Q: What does GGA-PBE give for hexagonal NbAl2 (P6/mmm)?
A: The density of states within about 0.2 eV of the Fermi level is 0.629 states/eV per atom and the mean Fermi velocity is 4.122 10⁵ m/s.

Q: What does GGA-PBEsol give for OsO2 (P42/mnm)?
A: The density of states within about 0.2 eV of the Fermi level is 0.522 states/eV per atom, the shear modulus (Hill average) is 94.73 GPa, the Young's modulus (Hill average) is 258.3 GPa, the elastic constant C11 is 333.5 GPa, the elastic constant C12 is 299.7 GPa and the elastic constant C13 is 239.4 GPa.

Q: What does optB86b-vdW give for tetragonal Mo2RhAl5 (P4/mmm)?
A: The density of states within about 0.2 eV of the Fermi level is 0.754 states/eV per atom.

Q: What does rSCAN give for tetragonal WSiC2 (P-4m2)?
A: The density of states within about 0.2 eV of the Fermi level is 0.668 states/eV per atom and the mean Fermi velocity is 4.049 10⁵ m/s.

Task: estimate the r²SCAN result for L10 NiCu (P4/mmm) (remark: doubtful).
Answer: density of states within about 0.2 eV of the Fermi level 1.044 states/eV per atom

Q: What does GGA-PBEsol give for NiB (Cmcm) (-3.6% biaxial strain in the (100) plane)?
A: The density of states within about 0.2 eV of the Fermi level is 0.308 states/eV per atom, the mean Fermi velocity is 4.201 10⁵ m/s, the Drude plasma energy (mean over directions) is 4.874 eV, the resistivity times mean free path, ρλ (mean over directions) is 10.71 10⁻¹⁶ Ω m², the energy relative to the unstrained cell is 28.67 meV/atom and the mean in-plane stress, positive in tension is -17.61 GPa.

Task: estimate the LDA result for hexagonal Nb3MoN4 (P-6m2).
Answer: density of states within about 0.2 eV of the Fermi level 0.276 states/eV per atom

Q: What does WC give for antifluorite dimagnesium stannide (fixed Mg2Pb cell)?
A: The density of states within about 0.2 eV of the Fermi level is 0.085 states/eV per atom.

Task: estimate the GGA-PBE result for trigonal AuPd2In (P3m1).
Answer: density of states within about 0.2 eV of the Fermi level 0.518 states/eV per atom and mean Fermi velocity 5.396 10⁵ m/s

Q: What does r²SCAN give for γ-vanadium dihydride (-0.5% (001) biaxial strain)?
A: The density of states within about 0.2 eV of the Fermi level is 0.456 states/eV per atom, the mean Fermi velocity is 3.561 10⁵ m/s, the Drude plasma energy (mean over directions) is 5.168 eV, the Drude plasma energy (in the basal plane) is 5.130 eV, the Drude plasma energy (along c) is 5.242 eV and the resistivity times mean free path, ρλ (mean over directions) is 7.068 10⁻¹⁶ Ω m².

Task: estimate the LDA result for cubic MgNiSb (F-43m) (fixed MgPdSb cell).
Answer: density of states within about 0.2 eV of the Fermi level 0.537 states/eV per atom, mean Fermi velocity 6.224 10⁵ m/s and largest spin moment on one atom 0.000 μB

Task: estimate the GGA-PBE result for B2 ScAl.
Answer: density of states within about 0.2 eV of the Fermi level 0.416 states/eV per atom, mean Fermi velocity 4.567 10⁵ m/s, Drude plasma energy (mean over directions) 3.511 eV and resistivity times mean free path, ρλ (mean over directions) 19.84 10⁻¹⁶ Ω m²

Q: What does GGA-PBE give for tetragonal TiTaIr2 (P4/mmm)?
A: The density of states within about 0.2 eV of the Fermi level is 0.647 states/eV per atom and the mean Fermi velocity is 4.206 10⁵ m/s.

When unstrained CoSi2 (Fm-3m) is measured, the plasma energy is 5.8 eV (optical).
Task: estimate the r²SCAN result for CaF2-type cobalt disilicide (+0.75% strain applied along the [001] axis).
Answer: density of states within about 0.2 eV of the Fermi level 0.322 states/eV per atom, mean Fermi velocity 7.853 10⁵ m/s, Drude plasma energy (mean over directions) 6.511 eV, Drude plasma energy (in the basal plane) 6.488 eV, Drude plasma energy (along c) 6.556 eV and resistivity times mean free path, ρλ (mean over directions) 9.430 10⁻¹⁶ Ω m²

Q: What does r²SCAN give for HfSiSe (P4/nmm) (on the lattice of HfSiS)?
A: The density of states within about 0.2 eV of the Fermi level is 0.110 states/eV per atom.

Task: estimate the GGA-PBEsol result for tetragonal ZrTaSi2 (P4/mmm).
Answer: density of states within about 0.2 eV of the Fermi level 0.534 states/eV per atom, mean Fermi velocity 4.454 10⁵ m/s, shear modulus (Hill average) 59.23 GPa, Young's modulus (Hill average) 156.3 GPa, elastic constant C11 219.0 GPa and elastic constant C12 169.9 GPa